Computed values

## 3-layer stack of BN in Ab Ca Ab stacking, stacking sequence read from the bottom up, capital letters denote anions
r2SCAN+rVV10 results
remark: not checked against measurements
layer-projected weight of the conduction band minimum (CBM) on layer 2 from the bottom: 44 %
layer-projected weight of the conduction band minimum (CBM) on layer 3 from the bottom: 28 %

## AlCl3 adsorbed on bare Al(111), coverage 0.91 per nm², intact
r2SCAN+rVV10 results
remark: this method missed its lab check; counts from the monomer, though the vapour can be largely dimers
E_ads (negative for stable adsorption): -1.22 eV

## elementary reaction Ti(CH3C(CH2)CH3)Br3* → TiBr3* + CH3C(CH2)CH3* on the Al termination of Al3Ti(110)
harmonic transition-state theory on rev-vdW-DF2 results
remark: this method missed its lab check on barriers
log10 kf(200 °C) in s⁻¹: 8.2
log10 kf(300 °C) in s⁻¹: 9.1
log10 kf(400 °C) in s⁻¹: 9.7

## ClF3 adsorbed on amorphous HfO2 with 6.7 OH per nm², coverage 0.84 per nm², intact
HSE06-D3//r2SCAN+rVV10 results
remark: not checked against measurements; one small patch, and a learned potential made the glass; at best metastable, as a reacted form is lower in r2SCAN+rVV10
E_ads (negative for stable adsorption): -1.09 eV